Crystal & System & Functional & Shortest bond length Ru-Ru [Å] & Longest bond length Ru-Ru [Å] & Bond length Ru-O (to the adsorbate) [Å] \\
\hline
bare Ru(0001) surface & surface Ru atom (bonded to 9 Ru, and to O of the adsorbate; level with the adsorbate-free surface's top heavy atom; one of 2 alike) beside intact adsorbed hexafluoroacetylacetone (enol), coverage 0.99 per nm² & r²SCAN+rVV10 & 2.60 & 2.75 & 2.32 \\